{"compound": "(V_O + H) near the interface of β-Ga2O3(-201) with overlying amorphous SiO2", "system": "depth 1.0 Å in β-Ga2O3 (from interface 1)", "method": "r²SCAN", "remark": "one site in one model; a metastable level in HSE06; the passivant doesn't stay bonded at the defect; the defect moves or rebonds away from this site; its depth differs with its charge; the same calculation in HSE06 missed its lab check", "transition level above valence band of β-Ga2O3 (+2/+1) [eV]": 1.21}